Simulation summary

HfO4Sn2 [P42/mbc, #135] was studied in r2SCAN+rVV10, where its volume equals 16.9 Å³ per atom.

Within HSE12s, Ti6N [P-31m] is found to have a volume of 15.1 Å³ per atom.

Within MACE-MPA-0 (machine-learned potential), InBiTa2O8 [P-1] (+1.6% biaxial strain in the (001) plane) is found to have a volume of 13.4 Å³ per atom.

Within PBEsol, I2InRb [C2/c, #15] is found to have a volume of 44.0 Å³ per atom.

GeK6PbSe6 [Cm, #8] was studied in PET-MAD-S 1.6 (machine-learned potential), where its volume equals 33.7 Å³ per atom.

Within PBEsol, AlB2GaN4 [Amm2, #38] (-0.75% biaxial strain in the (001) plane) is found to have a volume of 8.1 Å³ per atom.

Ar [Pm-3n] (at 1.5 GPa) was studied in HSE06+D3, where its volume equals 33.0 Å³ per atom.

V6CN2 [P312] was studied in PBEsol, where its volume equals 10.3 Å³ per atom.